First-principles data

Molybdenum on the lanthanum site in T′-lanthanum copper oxide (1/10 substitution) was studied in r²SCAN (remark: doubtful: the result may have an error that comes from the set-up or the analysis), where its maximum spin magnetic moment on a single atom equals 0.461 μB.